First-principles data

crystal  space group  case  functional  phonon thermal conductivity (κph) [W m-1 K-1]  lattice contribution to thermal conductivity in the isotopically pure limit [W m-1 K-1]  phonon thermal conductivity for a grain size of 100 nm [W m-1 K-1]  thermal diffusivity due to phonons [mm²/s]  constant-volume heat capacity [MJ/(m³ K)]  heat-capacity-weighted phonon–phonon linewidth in per cent of frequency
monoclinic CoCr2Se3S  Cm  at T = 300 K  r2SCAN  3.7  3.7  2.7  1.8  2.09  1.5